Computed values

A C atom (in C6H18N3Ti; bonded to 3 H and N; one of 6 alike) of the adsorbed product of the step Si-H* + Ti(NMe2)4 → Si-Ti(NMe2)3* + HNMe2 on Si(100)-(2×1) with two H atoms per dimer, one at each end (at a coverage of 0.85/nm²) was studied in HSE06 ΔSCF on r2SCAN+rVV10 geometries (remark: not checked against measurements; the product may have lower forms), where its core-level C 1s binding-energy shift (relative to C bonded to 3 H and N in gaseous Ti(NMe2)4) equals 0.03 eV.
Within PBEsol ΔSCF on r2SCAN+rVV10 geometries, a C atom (bonded to 3 H and Si; one of 2 alike) of intact adsorbed SiMe2(NMe2)2 on hydroxylated (1̄11) face of monoclinic-phase HfO₂ bearing 2.3 terminal and 2.3 bridging OH groups per square nanometer (at a coverage of 0.76/nm²) (remark: not checked against measurements) is found to have a core-level C 1s binding-energy shift (relative to C bonded to 3 H and Si in gaseous SiMe2(NMe2)2) of -0.19 eV.
Within RPBE ΔSCF on r2SCAN+rVV10 geometries, a C atom (bonded to 3 H and C; 4.5 Å above the adsorbate-free surface's top heavy atom) of intact adsorbed acetylacetone (enol) on Ru(0001) with one hcp-bound O atom per four top-layer Ru atoms (2×2 periodicity) (at a coverage of 0.99/nm²) (remark: not checked against measurements; the hole is probably overscreened in this small cell; a charge-transfer final state, so the main line may lie higher) is found to have a core-level C 1s binding-energy shift (relative to C bonded to 3 H and C in gaseous Hacac, 1.49 Å from its heavy neighbour, after adding the adsorbate-free surface's work function) of -0.14 eV.
A C atom (in C8H19N2OW; bonded to 3 H and C; one of 6 alike) of the adsorbed product of the step O-W(NtBu)2(NMe2)* + H2O → O-W(NtBu)2(OH)* + HNMe2 (earlier: W(NtBu)2(NMe2)2 binds at O-H and loses NMe2 as HNMe2) on silanol-terminated SiO₂ (α-cristobalite, (101) face) with 4.9 single ≡Si–OH sites per nm² (at a coverage of 0.61/nm²) was studied in HSE06 ΔSCF on r2SCAN+rVV10 geometries (remark: not checked against measurements; the product may have lower forms), where its core-level C 1s binding-energy shift (relative to C bonded to 3 H and C in gaseous W(NtBu)2(NMe2)2) equals 0.08 eV.
A C atom (in C11H13Hf; bonded to H, 2 C and Hf; one of 9 alike) of reacted HfCp2Me2 (split into C11H13Hf (on Mo) and CH3 (on Mo)) on bare Mo(110) slab (at a coverage of 0.89/nm²) was studied in PBEsol ΔSCF on r2SCAN+rVV10 geometries (remark: not checked against measurements; other products may be lower), where its core-level C 1s binding-energy shift (relative to C bonded to H, 2 C and Hf in gaseous HfCp2Me2, after adding the adsorbate-free surface's work function) equals -0.64 eV.
Within r2SCAN ΔSCF on r2SCAN+rVV10 geometries, a C atom (bonded to 3 H and C; one of 4 alike) of intact adsorbed Hf(NEtMe)4 on bare monoclinic ZrO2(-111) (coverage 0.75 per nm²) (remark: not checked against measurements) is found to have a core-level C 1s binding-energy shift (relative to C bonded to 3 H and C in gaseous Hf(NEtMe)4) of -0.34 eV, an initial-state part of the C 1s shift (relative to C bonded to 3 H and C in gaseous Hf(NEtMe)4) of 0.51 eV and a final-state (screening) part of the C 1s shift (relative to C bonded to 3 H and C in gaseous Hf(NEtMe)4) of -0.85 eV.
A C atom (bonded to 3 H and In) of intact adsorbed InMe3 on clean RuAl(110) surface (at a coverage of 1.00/nm²) was studied in PBEsol ΔSCF on r2SCAN+rVV10 geometries (remark: not checked against measurements; at best metastable, as a reacted form is lower), where its core-level C 1s binding-energy shift (relative to C bonded to 3 H and In in gaseous InMe3, after adding the adsorbate-free surface's work function) equals -1.46 eV.
A C atom (bonded to 3 H and C; one of 3 alike) of intact adsorbed GaEt3 on Ir(111) slab with a p(2×2) array of O adatoms in threefold fcc positions (¼ monolayer) (at a coverage of 0.98/nm²) was studied in RPBE ΔSCF on r2SCAN+rVV10 geometries (remark: not checked against measurements; at best metastable, as a reacted form is lower), where its core-level C 1s binding-energy shift (relative to C bonded to 3 H and C in gaseous GaEt3, after adding the adsorbate-free surface's work function) equals -1.39 eV.
Within RPBE ΔSCF on r2SCAN+rVV10 geometries, a C atom (bonded to 2 O and C, and to Si of the surface) of intact adsorbed EtCOOH on bare NiSi(010), in the setting Pnma, whose b is the shortest axis (coverage 0.89 per nm²) (remark: not checked against measurements; the thin slab distorts; the surface is metastable, as it has a lower form; at best metastable, as a reacted form is lower; a bond of the surface opens) is found to have a core-level C 1s binding-energy shift (relative to C bonded to 2 O and C in gaseous EtCOOH, after adding the adsorbate-free surface's work function) of -3.50 eV.
Within r2SCAN ΔSCF on r2SCAN+rVV10 geometries, a C atom (in C10H14IrO4; bonded to O and 2 C; one of 4 alike) of the adsorbed product of the step N-H* + Ir(acac)3 → N-Ir(acac)2* + Hacac on β-Si3N4(0001) with 6.0 NH2 and 6.0 NH per nm² (coverage 0.67 per nm²) (remark: not checked against measurements; the product may have lower forms; less sure, as electrons probably drifted into a level that the hole pulls down) is found to have a core-level C 1s binding-energy shift (relative to C bonded to O and 2 C in gaseous Ir(acac)3) of -0.90 eV and a final-state (screening) part of the C 1s shift (relative to C bonded to O and 2 C in gaseous Ir(acac)3) of -0.97 eV.
A C atom (in C4H12NSi; bonded to 3 H and C; one of 2 alike) of reacted SiH3(NEt2) (split into C4H12NSi (on Co and Si) and H (on Co and Si)) on bare CoSi2(111), ending in a Si-Co-Si trilayer (coverage 0.91 per nm²) was studied in r2SCAN ΔSCF on r2SCAN+rVV10 geometries (remark: not checked against measurements; other products may be lower), where its core-level C 1s binding-energy shift (relative to C bonded to 3 H and C in gaseous SiH3(NEt2), after adding the adsorbate-free surface's work function) equals -0.53 eV, its initial-state part of the C 1s shift (relative to C bonded to 3 H and C in gaseous SiH3(NEt2), after adding the adsorbate-free surface's work function) equals 1.26 eV and its final-state (screening) part of the C 1s shift (relative to C bonded to 3 H and C in gaseous SiH3(NEt2), after adding the adsorbate-free surface's work function) equals -1.79 eV.
A C atom (in C7H10Pt; bonded to 3 C and Pt) of reacted Pt(MeCp)Me3 (split into C7H10Pt (on Co) and 2 × CH3 (on Co)) on bare Co(0001) slab (at a coverage of 1.19/nm²) was studied in RPBE ΔSCF on r2SCAN+rVV10 geometries (remark: not checked against measurements; other products may be lower), where its core-level C 1s binding-energy shift (relative to C bonded to 3 C and Pt in gaseous Pt(MeCp)Me3, after adding the adsorbate-free surface's work function) equals -1.41 eV.